First-principles data

At the PBEsol level, the (110) surface of YPbPS in P4/mmm (5.7 Å film) shows a conduction band minimum below the vacuum level of 3.0 eV.
At the PBEsol level, CdPbO2(010) surface in No. 11 (6.0 Å film) shows a conduction band minimum below the vacuum level of 3.1 eV.
According to HSE03, a sheet of tetradymite-type Sb2SeTe2 in R-3m (3 layers) has a conduction band minimum below the vacuum level of 4.4 eV.
Experiment gives InP (F-43m) an electron affinity of 4.4 eV (300 K). According to r2SCAN, wurtzite indium phosphide(11-20) surface (4.2 Å film) has a conduction band minimum below the vacuum level of 3.5 eV.